Computed values

According to HSE, hexagonal CaSn3O4 [P-62c, #190] has a calculated energy gap of 2.04 eV.
According to MS2, Ta11V4 [P42/mnm] has a ΔH_f of -0.01 eV/atom.
According to r²SCAN, hexagonal Y3SnN2 [P6_3/mmc, #194] has a bulk modulus of 116 GPa.
At the QSGW with the vertex level, monoclinic ScGa3N4 [Cm, #8] shows a QP energy gap at the vertex-corrected QSGW level of 3.91 eV and a lowest direct QP bandgap (QSGW incl. vertex correction) of 4.01 eV.
According to r²SCAN, TaNb3Ni2 [Fmm2] has a specific surface energy of the easiest face in its most favourable termination of 2.19 J/m2 and an electron work function for the energetically most favorable surface orientation and termination of 4.59 eV.
At the r²SCAN+U level, triclinic LiV4O10 [P-1, #2] shows an atomic volume of 12.4 Å³/atom.
According to HSE06+D3, monoclinic Cd3Te2Se [Cc, #9] has a ΔH_f of -0.54 eV/atom.
According to r²SCAN, a Cl interstitial defect in tetragonal ScRhAl5 [P4/mmm, #123] has a binding energy (BE) of one additional Cl atom of -1.91 eV, a relaxation volume Ω_rel of an interstitial chlorine atom of 20.4 Å3 and a change in total magnetic moment of the cell on adding one Cl atom of 0.00 μB.
At the r²SCAN+rVV10 level, a neutral Sn vacancy defect in tetragonal ErAgSn2 [P4/mmm, #123] (remark: 4f moments left out) shows a change in net magnetic moment per vacancy of 0.00 μB.
At the r²SCAN level, Mn3Nb(PO4)6 [R3] shows an elongation of the equilibrium morphology of 1.08, a flatness of the Wulff polyhedron of 1, a surface area fraction of the dominant form on the equilibrium crystal shape of 100 %, a mean specific surface energy of the Wulff polyhedron of 0.681 J/m2, a formation energy of a 5 nm nanoparticle of -2.156 eV/atom and an ECS sphericity of 0.81.
At the r²SCAN level, tetragonal titanium diantimonide(312) surface [I4/mcm, #140] shows an E_surf of 0.91 J/m2.
At the HSE level, pyrite-type magnesium ditelluride shows a calculated energy gap of 1.81 eV.